Calculated properties

the niobium telluride Nb$_3$Te$_2$ [I4/mmm] was studied in r2SCAN meta-GGA, where its total magnetic moment per atom equals 0.00 μB per atom.

Within r2SCAN+rVV10 with HSE06 band edges, R-3m LaCuO2(01-12) on P21/c ZrO2(111) is found to have a valence-band offset (LaCuO$_2$ minus ZrO$_2$) of 1.30 eV and a conduction-band offset (LaCuO$_2$ minus ZrO$_2$) of -0.0813 eV.

Within r2SCAN+rVV10, the BaO$_2$H$_2$ (001)/hexagonal GaN (10-10) interface is found to have an ideal work of separation of 1.41 J/m^2, a shortest interfacial contact distance of 1.91 Å and an interfacial dipole of -2.77 eV.

a ZrSi$_2$/Ga$_2$AsP (001) Schottky junction was studied in r2SCAN with HSE06 band edges (remark: this method failed a lab check: a barrier's change between two contacts on one III–V crystal; this method failed a lab check: a barrier's change between two nitrides or other such compounds on Si or Ge), where its barrier height Φ$_{Bn}$ equals 1.17 eV and its barrier height Φ$_{Bp}$ equals 0.642 eV.